DFT results

Compound, Symmetry, System, Theory, Remark, Result, measured
hydrogen–zirconium neutral-atom pair in isolation, -, "spin treatment: unrestricted, state: lowest found", scalar-relativistic r2SCAN, -, net number of unpaired spins (0.6 Å apart) 3; net number of unpaired spins (0.7 Å apart) 3; net number of unpaired spins (1.2 Å apart) 3; net number of unpaired spins (1.3 Å apart) 3; net number of unpaired spins (1.4 Å apart) 3; net number of unpaired spins (1.5 Å apart) 3, -
gas-phase dissociation ZrCpMe → ZrCp + CH3, -, -, r2SCAN-D4//ωB97X-D3(BJ), not checked against measurements; a ground state's spin is unsure, bond dissociation energy at 0 K 2.83 eV, -
"ZnEt2 adsorbed on hydroxylated α-Al2O3(0001), with 15.3 bridging OH per nm²", -, "intact molecule, surface coverage 0.73 nm^-2", RPBE-D3//r2SCAN+rVV10, not checked against measurements, adsorption energy (negative if bound) -0.87 eV, -
bare (-111) surface of monoclinic ZrO2, -, "surface O atom (bonded to H and 2 Zr; 0.1 Å above the adsorbate-free surface's top heavy atom) beside reacted HF (split into F (on Zr) and H (on O)), coverage 0.75 × 10¹⁴ cm⁻²", HSE06 ΔSCF on r2SCAN+rVV10 geometries, "its lab check passed, but had no case like this; other products may be lower", "core-level O 1s binding energy (from the vacuum level of the adsorbate-free surface, calibrated to one measured line) 536.93 eV; core-level O 1s binding-energy shift (relative to the substrate's own line) 1.75 eV", -
"AlMe2(OiPr) adsorbed on bare α-quartz SiO2(0001), closed by siloxane bridges", -, "intact molecule, surface coverage 0.70 nm^-2", rev-vdW-DF2//r2SCAN+rVV10, "not checked against measurements; counts from the monomer, though the vapour can be largely dimers", adsorption energy (negative if bound) -0.88 eV, -
β-ZrF4(100) with one added ZrF4 unit, -, "reaction Zr(PMe3)2* + 4 F* → ZrF4(PMe3)2(g) at the added Zr atom (originally bonded to 6 F), 1.54 nm² cell", ωB97M-V//r2SCAN+rVV10, not checked against measurements; a state may be metastable, desorption energy of the etch product 3.00 eV, -
the gas-phase dissociation HfCl2(NH3)⁻ → HfCl2⁻ + NH3, -, -, ωB97M-V//ωB97X-D3(BJ), not checked against measurements, dissociation energy at 0 K 0.08 eV, -
β-gallium oxide, "C2/m, monoclinic", "C dopant on an O site complexed with a Ti dopant on a Ga site (CO–TiGa), lowest-energy configuration for each charge state", HSE06, not checked against measurements, "change in formation energy at a hydrostatic volume change of -1.5% (charge -1, Fermi level at the valence band top) 163 meV; change in formation energy at a hydrostatic volume change of +1.5% (charge -1, Fermi level at the valence band top) -162 meV; change in formation energy at -2% biaxial strain in the (001) plane (charge -1, Fermi level at the valence band top) 299 meV; change in formation energy at +2% biaxial strain in the (001) plane (charge -1, Fermi level at the valence band top) -399 meV; change in formation energy at -1% strain under uniaxial stress along [100] (charge -1, Fermi level at the valence band top) 44 meV; change in formation energy at +1% strain under uniaxial stress along [100] (charge -1, Fermi level at the valence band top) -44 meV", -
elementary step CHCHCHCHCHCH* → CHCHCHCHCHC* + H* on the Al-terminated (110) surface of γ-TiAl, -, -, optB88-vdW//rev-vdW-DF2, not checked against measurements, reaction energy (each species adsorbed separately) -0.62 eV, -
bond scission of adsorbed SiCl(CH3)3 that gives Si(CH3)3* and Cl* on copper (111), -, -, RPBE//rev-vdW-DF2, "the reactant is unbound in this method, so this means little", activation barrier from the adsorbed reactant 1.39 eV, -
"Y/F co-substituted polar orthorhombic HfO2, Y at 6.25% of the cation sublattice and F at 3.12% of the anion sublattice", -, "zero pressure, one Hf30Y2O62F2 SQS", HSE06, -, mean static permittivity (at fixed strain) 20.5; static permittivity along the long axis a (at fixed strain) 18.1; static permittivity along b (at fixed strain) 21.9; static permittivity along the polar axis c (at fixed strain) 21.5, -
a-InGaZnO4 (cooling rate 3 K/ps), -, "24 Zn atoms, defect-free quenched configuration #4", r2SCAN with semicore states, such values missed their lab check; a learned potential made the glass, mean size of the quadrupole coupling C_Q of ⁶⁷Zn (over all) 22.8 MHz; mean size of the quadrupole coupling C_Q of ⁶⁷Zn (over the 22 bonded to 4 O) 23.3 MHz, -
"amorphous Si2N2O with 1.7 NH2, 3.4 OH and 3.4 NH per nm²", -, "reaction O-H* + Si2H6 → O-SiH3* + SiH4, 1.18 nm² cell", optB88-vdW//r2SCAN+rVV10, not checked against measurements; its edge-sharing tetrahedra may be unusually reactive; one patch of a glass that a learned potential made; the slab has a lower form, reaction energy (from the separated reactants to the adsorbed products) -1.39 eV; reaction energy (from the separated reactants to the separated products) -1.09 eV; desorption energy of the gaseous product 0.30 eV, -
Al (aluminum), "Fm-3m, cubic", "uniaxial strain ⊥ (111), zero transverse strain", PBEsol, not checked against measurements; in r2SCAN an instability sets in before the peak, ideal strength in uniaxial strain (first peak of the true stress) 11.9 GPa; engineering tensile strain at the peak stress 27 %, -
amorphous HfO2 with 6.7 OH per 100 Å² of surface, -, "reaction O-H* + Hf(NMe2)4 → O-Hf(NMe2)3* + HNMe2 (Hf(NMe2)4 = tetrakis(dimethylamido)hafnium) at a full inhibitor layer of ethanethiol (bound by EtSH + OH* → C2H5S* + H2O; 3.3 per nm²), less one molecule per cell,, cell footprint 1.19 nm², gas pressure set to 10 Pa", transition-state theory on ωB97M-V//r2SCAN+rVV10, not checked against measurements; an unconfirmed saddle; one patch of a glass that a learned potential made; with estimated vibrations, log10 of the rate constant of the reaction from the adsorbed state in s⁻¹ (250 °C) 10.5; log10 of the reverse rate constant in s⁻¹ (250 °C) 10.2; log10 of the reaction probability per collision (250 °C) 0.0, -
fluorite-type CoSi2, Fm-3m, -, PBEsol, -, lattice constant a 5.3124 Å, a = 5.35 Å (C1)
aqueous-phase silicon–nitrogen bond hydrolysis assisted by H3PO4 in silicon nitride modeled as the Si(NH2)2(OH)-NH2 cluster, -, "explicit solvation by 3 further H2O, 1 mol dm⁻³ etchant, by an associative mechanism", ωB97M-V/SMD//B3LYP-D4, this method missed its lab check, electronic energy of the product complex relative to the separated reactants -207.2 kJ/mol, -
Ru at the Σ5 (210)[001] symmetric tilt grain boundary in bcc Mo, -, "substituting for Mo 0.3 Å from the boundary plane, one solute atom per 0.89 nm²", r2SCAN, this method missed its lab check, segregation energy from a substitutional site in bulk Mo (negative if bound) -0.97 eV, -
F⁻ + GeF2⁺ ion-pair channel of gas-phase GeF3 under electron impact, -, -, r2SCAN-D4//ωB97X-D3(BJ), not checked against measurements, thermochemical threshold energy at 0 K 11.14 eV, -
the gas-phase ion-pair formation e⁻ + Ag(CO) → Ag⁻ + CO⁺ + e⁻, -, -, ωB97M-V//ωB97X-D3(BJ), "not checked against measurements; unsure, as CCSD(T) disagrees", thermochemical threshold energy at 0 K 13.16 eV, -
zinc blende GeSi, "F-43m, cubic", Sr dopant on a Ge site (SrGe), r2SCAN with HSE06 band edges, not converged with the cell's size, transition level above valence band (0/-1) 0.46 eV; transition level below conduction band (0/-1) 0.63 eV, -
2H-tungsten diselenide, -, Re dopant on a W site (ReW), r2SCAN+rVV10 with HSE06 band edges, a charge may not be stable, lowest stable charge -1 e, -
"aqueous etch step in which H2O, aided by H3PO4, breaks the Si-N bond of SiF-NH at one corner of the silicon nitride model cage Si4(NH)6 with H on the other corners", -, "explicit solvation by 3 further H2O, 1 mol dm⁻³ etchant, by an associative mechanism", PBE0-D3(BJ)/SMD//B3LYP-D4, "this method missed its lab check; in ωB97M-V/SMD it lies below a neighboring minimum, so is no barrier from that side", "Gibbs energy of the second transition state relative to the separated reactants (H transfer, 25 °C) -5.6 kJ/mol; Gibbs energy of the third transition state relative to the separated reactants (H transfer, 25 °C) -35.1 kJ/mol", -
bare (110) face of tungsten, -, "(cyclopentadienyl)trimethoxohafnium adsorbed, supercell area of 1.13 nm²", optB88-vdW//r2SCAN+rVV10, not checked against measurements, molecular adsorption energy (negative if bound) -3.37 eV, -